When one impact of a neutral 75 eV Ar atom on F-terminated Si(100)-(2×1) (one F per dimer atom) (θ_i = 0°, b = 1.31 Å from Si at −2.5 Å and 0.63 Å from Si at −3.9 Å relative to the top, T_slab = 0 K, depth positive below the host's top atom and negative above) is calculated with r2SCAN molecular dynamics (remark: one trajectory, not a mean), the change in potential energy ΔU at t = 21.3 fs is 2.12 eV, the change in potential energy ΔU at t = 24.8 fs is 4.65 eV, the change in potential energy ΔU at t = 39.1 fs is 32.95 eV, the change in potential energy ΔU at t = 44.2 fs is 18.37 eV, the change in potential energy ΔU at t = 208.9 fs is 23.98 eV and the change in potential energy ΔU at t = 349.6 fs is 20.55 eV. When one impact of a neutral 5 eV Cl atom on non-crystalline SiO2 with F, in reconstructed form (normal impact, in-plane distance from the aim point 0.56 Å for F (depth 1.4 Å) and 0.92 Å for Si (depth 2.3 Å), sample at 0 K, depths referenced to the topmost host atom, negative outward) is calculated with r2SCAN molecular dynamics (remark: the total energy wasn't well conserved; one trajectory, not a mean; a learned potential made the glass), the change in potential energy ΔU at t = 394.2 fs is 1.04 eV. We ran r2SCAN molecular dynamics on one impact of a neutral 75 eV Ar atom on uncovered Mo(110) substrate (θ = 0° from the surface normal, impact parameter b = 0.87 Å (Mo, top layer) and 0.84 Å (Mo, depth 2.1 Å), T_slab = 0 K, depth = 0 at the topmost host atom, negative above) (remark: one trajectory, not a mean) and found that its change in potential energy ΔU at t = 362.1 fs is 23.68 eV. When the recoil ejection of Hf from the surface of initially bare monoclinic HfO2(-111), then modified (O replaced by 2 Cl: 3.1 per nm²) (kick along the outward normal to the Hf atom, which has 5 Hf-O and 1 Hf-Cl bonds to the surface and lies 2.63 Å below the highest atom, 1.31 nm² cell at 0 K, one trajectory after a recoil of 22.56 eV) is calculated with r2SCAN molecular dynamics (remark: may be off, as the trajectory didn't conserve energy well), the change in potential energy ΔU at t = 10.41 fs is 1.85 eV, the change in potential energy ΔU at t = 22.27 fs is 4.75 eV, the change in potential energy ΔU at t = 35.43 fs is 6.42 eV, the change in potential energy ΔU at t = 47.62 fs is 8.44 eV, the change in potential energy ΔU at t = 64.22 fs is 10.97 eV and the change in potential energy ΔU at t = 85.56 fs is 13.49 eV. We ran r2SCAN molecular dynamics on one impact of a neutral 50 eV Ar atom on uncovered W(110) substrate (incidence angle 75° from the surface normal, impact parameters 1.79 and 1.24 Å to two top-layer W atoms, slab at 0 K, depth measured from the topmost host atom, positive inward) (remark: one trajectory, not a mean) and found that its change in potential energy ΔU at t = 25.9 fs is 0.04 eV, its change in potential energy ΔU at t = 30.1 fs is 0.13 eV, its change in potential energy ΔU at t = 64 fs is 3.08 eV, its change in potential energy ΔU at t = 94 fs is 1.48 eV, its change in potential energy ΔU at t = 127.9 fs is 0.47 eV and its change in potential energy ΔU at t = 161.6 fs is 0.33 eV. We ran r2SCAN molecular dynamics on one impact of a neutral 50 eV Ar atom on OH/NH-terminated β-Si3N4(0001) (6.0 and 6.0 nm⁻², respectively) (perpendicular incidence, path missing H (1.1 Å above the top) by 1.51 Å and H (0.5 Å above the top) by 0.44 Å, slab temperature 0 K, depth origin at the host's highest atom, increasing downward) (remark: one trajectory, not a mean) and found that its change in potential energy ΔU at t = 0.8 fs is -0.03 eV, its change in potential energy ΔU at t = 5 fs is 0.07 eV, its change in potential energy ΔU at t = 9.2 fs is 1.05 eV, its change in potential energy ΔU at t = 13.4 fs is 5.74 eV, its change in potential energy ΔU at t = 18.4 fs is 15.52 eV and its change in potential energy ΔU at t = 24.9 fs is 16.58 eV. We ran r2SCAN molecular dynamics on the recoil ejection of AlF from the surface of fluorinated α-Al2O3(0001), with 15.3 bridging F per nm², then modified (O replaced by 2 F: 4.4 per nm²) (AlF with its shared ligands kicked outward normal to the surface, its Al bonded to 5 surface F atoms and its F atoms making 1 bonds to surface Al, Al 1.17 Å under the uppermost atom, 1.37 nm², 0 K, one run at 10.09 eV recoil) and found that its change in potential energy ΔU at t = 109.63 fs is 6.06 eV, its change in potential energy ΔU at t = 137.94 fs is 6.41 eV and its change in potential energy ΔU at t = 173.94 fs is 7.20 eV. When the recoil ejection of SO2 from the surface of monolayer of MoS2, then modified (S replaced by 2 O: 5.7 per nm²) (kick along the outward normal to the group SO2 as a whole, which has 2 S-O bonds to the surface and whose S lies 0.71 Å below the highest atom, 1.40 nm² cell at 0 K, one trajectory after a recoil of 1.678 eV) is calculated with r2SCAN molecular dynamics (remark: may be off, as the trajectory didn't conserve energy well), the change in potential energy ΔU at t = 596.02 fs is 0.93 eV. We ran r2SCAN molecular dynamics on the recoil ejection of O from the surface of initially clean Cu(111) surface with O at a coverage of 9.1 × 10¹⁴ cm⁻² (O sitting 1.45 Å below the top atom, 4-fold coordinated to substrate Cu, one run after a 7.426 eV kick straight out along the normal, lateral cell area 0.66 nm², 0 K) and found that its change in potential energy ΔU at t = 57.93 fs is 5.64 eV, its change in potential energy ΔU at t = 70.76 fs is 5.82 eV and its change in potential energy ΔU at t = 86.72 fs is 5.95 eV. We ran r2SCAN molecular dynamics on one impact of a neutral 50 eV Ar atom on pristine (100) facet of TiN (incident at 30° from the normal, on a line that passes 0.06 Å from N at the top and 1.98 Å from Ti 0.2 Å below the top, slab at 0 K, depths below the host's highest atom, negative above it) (remark: one trajectory, not a mean) and found that its change in potential energy ΔU at t = 0.8 fs is -0.03 eV, its change in potential energy ΔU at t = 5 fs is -0.04 eV, its change in potential energy ΔU at t = 9.2 fs is -0.01 eV, its change in potential energy ΔU at t = 13.4 fs is 0.45 eV, its change in potential energy ΔU at t = 17.6 fs is 3.29 eV and its change in potential energy ΔU at t = 22.1 fs is 11.88 eV. When the recoil ejection of Si from the surface of slab of Si0.5Ge0.5(100)-(2×1) with one H at each end of every surface dimer (kick along the outward normal to the Si atom, which has 3 Si-Ge and 1 Si-Si bonds to the surface and lies 2.69 Å below the highest atom, 1.22 nm² cell at 0 K, one trajectory after a recoil of 11.6 eV) is calculated with r2SCAN molecular dynamics, the change in potential energy ΔU at t = 56.05 fs is 7.35 eV, the change in potential energy ΔU at t = 68.57 fs is 8.15 eV, the change in potential energy ΔU at t = 81.77 fs is 8.72 eV, the change in potential energy ΔU at t = 99.37 fs is 9.24 eV, the change in potential energy ΔU at t = 119.17 fs is 9.62 eV and the change in potential energy ΔU at t = 145.57 fs is 9.88 eV.